First-principles data

When HF* → F* + H* on C-precovered Mo(110) (11.6 C/nm²) (slab area 1.12 × 10⁻¹⁴ cm² per cell) is calculated with RPBE//rev-vdW-DF2 (remark: not checked against measurements; the surface itself rearranges; the layer rearranges into a lower form than its reference; an adsorbed state may be short-lived; the layer has a lower arrangement that the search missed; the search may have missed a lower arrangement of the layer; may include a further rebuilding of the surface), the energy change of the surface reaction, each species adsorbed on its own is -1.71 eV.